Calculated properties

Formula & Space group & Method & Mean atomic volume [Å^3/atom] \\
\hline
Co3Ir & Pm-3m & r2SCAN & 12 \\
Ca1 Ni4 P3 & P4/mmm & r²SCAN+rVV10 & 13 \\
ThHfN2 & R-3m & r2SCAN & 14 \\
Au1 Hf8 O32 Zr7 & P1 & PBE0 & 11 \\